AlAu₂Pd₃ in #65, substitutional Zn impurity at the Pd site (Zn_{Pd}) (13-fold site), 16.7% Zn substitution
functional: optB88-vdW
density of states within about 0.4 eV of the Fermi energy: 0.297 states/eV per atom

B2 AlIr, substitutional Sc impurity at the Ir site (Sc_{Ir}), 3.12% Sc substitution
functional: DFT-r2SCAN
density of states within about 0.4 eV of the Fermi energy: 0.340 states/eV per atom

Sn₂Ti₃Zr₃Si in #189, substitutional Hf impurity at the Zr site (Hf_{Zr}), 1 in every 9 substituted
functional: DFT-PBEsol
density of states within about 0.4 eV of the Fermi energy: 0.650 states/eV per atom

Zr9Mo4O3 in P63/mmc
functional: DFT-PBEsol
density of states within about 0.4 eV of the Fermi energy: 0.697 states/eV per atom